Within HSEsol, KAgSe [#194] is found to have a magnetic moment per atom of 0.0 Bohr magnetons per atom.
LaNi3Si2 [#191] was studied in r²SCAN, where its magnetic moment per atom equals 0.0 Bohr magnetons per atom.
Within GGA-PBE, CeB2 [#191] is found to have a magnetic moment per atom of 0.0 Bohr magnetons per atom.
LiV2O5 [#31] was studied in r²SCAN+U, where its magnetic moment per atom equals 0.0 Bohr magnetons per atom.
W3AsTe5 [#12] was studied in r²SCAN+rVV10, where its magnetic moment per atom equals 0.0 Bohr magnetons per atom.
Within HSE06+D3, VOBr2 [Imm2] is found to have a magnetic moment per atom of 0.0 Bohr magnetons per atom.
Within r²SCAN+rVV10, Sr2BiH [#123] is found to have a magnetic moment per atom of 0.0 Bohr magnetons per atom.
Within r²SCAN+rVV10, KBaNb2Se6 [#187] is found to have a magnetic moment per atom of 0.0 Bohr magnetons per atom.
Within PBE+D3, CuBr (copper monobromide) [#84] is found to have a magnetic moment per atom of 0.0 Bohr magnetons per atom.
HoO(OH) (holmium oxide hydroxide) [#31] was studied in r²SCAN (remark: 4f moments left out), where its magnetic moment per atom equals 0.0 Bohr magnetons per atom.
Within r²SCAN, Rb2Cu2ZrS4 [#132] is found to have a magnetic moment per atom of 0.0 Bohr magnetons per atom.
Within r²SCAN, Nb2MoAu2 [#139] is found to have a magnetic moment per atom of 0.0 Bohr magnetons per atom.
Within r²SCAN, Ag3Fe(CN)6 (silver hexacyanoferrate(III)) [#162] (remark: the magnetic order is undecided) is found to have a magnetic moment per atom of 0.0 Bohr magnetons per atom.
RuVO4 [Cmmm] was studied in GGA-PBE, where its magnetic moment per atom equals 0.0 Bohr magnetons per atom.
Within r²SCAN+U, Li2FeCrO4 [R-3m] is found to have a magnetic moment per atom of 0.0 Bohr magnetons per atom.
Within GGA-PBE, NiRh2 [Immm] is found to have a magnetic moment per atom of 0.0 Bohr magnetons per atom.
GdNiGa4 [#63] was studied in r²SCAN+rVV10, where its magnetic moment per atom equals 0.0 Bohr magnetons per atom.
CsNaGa2H8 [R-3] was studied in r²SCAN, where its magnetic moment per atom equals 0.0 Bohr magnetons per atom.
Within r²SCAN, Sr2Mg15Al2 [#166] is found to have a magnetic moment per atom of 0.0 Bohr magnetons per atom.
Ca2NI [#194] was studied in r²SCAN+rVV10, where its magnetic moment per atom equals 0.0 Bohr magnetons per atom.
Li2CrVO4 [C2/m] was studied in r²SCAN+U (remark: the magnetic order is undecided), where its magnetic moment per atom equals 0.1 Bohr magnetons per atom.
Within r²SCAN+rVV10, Ba2Ca3Gd2Te8 [#3] is found to have a magnetic moment per atom of 0.0 Bohr magnetons per atom.
RbLiSiF6 [#149] was studied in r²SCAN, where its magnetic moment per atom equals 0.0 Bohr magnetons per atom.
Within GGA-PBE, Mg4Fe7Ge6 [#229] is found to have a magnetic moment per atom of 0.5 Bohr magnetons per atom.
Within r²SCAN, Gd2ReC2 [#62] is found to have a magnetic moment per atom of 0.0 Bohr magnetons per atom.
KAgPdF6 [F-43m] was studied in r²SCAN, where its magnetic moment per atom equals 0.0 Bohr magnetons per atom.
Within r²SCAN, W2Mn3B5 [Amm2] (remark: the magnetic order is undecided) is found to have a magnetic moment per atom of 0.0 Bohr magnetons per atom.
Within GGA-PBE, Li7AlSi2 [R-3m] is found to have a magnetic moment per atom of 0.0 Bohr magnetons per atom.
BeCrO4 [F-43m] was studied in r²SCAN+U, where its magnetic moment per atom equals 0.0 Bohr magnetons per atom.
K3Mn2Sb3O12 [#1] was studied in r²SCAN+U, where its magnetic moment per atom equals 0.0 Bohr magnetons per atom.
OsSeI [#14] was studied in optB86b-vdW, where its magnetic moment per atom equals 0.0 Bohr magnetons per atom.
CoMn2O4 (cobalt manganite) [#141] was studied in GGA-PBE, where its magnetic moment per atom equals 0.7 Bohr magnetons per atom. Experiment gives CoMn2O4 (spinel) a saturation moment per atom of 0.014 μB (4 K).